With r2SCAN+D3(BJ), we obtain for hafnium tin sulfide (HfSnS4) (P3m1) (+0.75% equibiaxial strain in (0001)) a V/N of 23.0 Å^3/atom.
With HSE03, we obtain for YPd intermetallic (Cmcm) (-1.2% uniaxial deformation along [010]) a V/N of 22.4 Å^3/atom.
With DFT-r2SCAN, we obtain for vanadium manganese gallium carbide (VMn3Ga2C2) (P3m1) a V/N of 11.5 Å^3/atom.
Calculations on HgInPTe (R3m) (+1.5% biaxial strain in the (10-10) plane) with DFT-HSE06 yield a V/N of 30.5 Å^3/atom.
Calculations on zinc niobium fluoride (ZnNbF6) (P312) (+2.4% equibiaxial strain in (0001)) with OFR2 yield a V/N of 12.9 Å^3/atom.
Calculations on ordered LaAuZn2In0.5Ga0.5 (C222) with DFT-PBEsol yield a V/N of 20.2 Å^3/atom.
Calculations on Sc2ZrIn intermetallic (P4/mmm) (+1% equibiaxial strain in (001)) with DFT-HSE06 yield a V/N of 23.3 Å^3/atom.
Calculations on V2Co3Ni intermetallic (Cmmm) (at 10 GPa) with DFT-r2SCAN yield a V/N of 10.5 Å^3/atom.
With HSE06+D3(BJ), we obtain for zirconium titanium tin sulfide (ZrTiSnS6) (P3m1) (-1% uniaxial deformation along [11-20]) a V/N of 20.3 Å^3/atom.
Calculations on Y2FeZnC (P4/mmm) with DFT-r2SCAN yield a V/N of 17.9 Å^3/atom.
Calculations on C3IN (P21/m) (at 6 GPa) with HSE06+D3 yield a V/N of 16.2 Å^3/atom.
With DFT-r2SCAN, we obtain for sodium gadolinium selenide (NaGdSe2) (R-3m) (-0.8% equibiaxial strain in (0001)) a V/N of 25.9 Å^3/atom.